With r2SCAN on HSE06 geometries, we obtain for interstitial O next to interstitial O in α-quartz SiO2 in P3221 (charge +1, spin 1/2, about C2 symmetry, nucleus: O with 2 Si at 1.62 to 1.63 Å, 2.57 Å from the atom with the most spin, mean of 2 alike) (remark: in a test radical the isotropic part was over 25% off the all-electron value) an isotropic ¹⁷O hyperfine coupling a of -8.89 MHz and an axial ¹⁷O hyperfine coupling b (A∥ = a + 2b) of -2.88 MHz.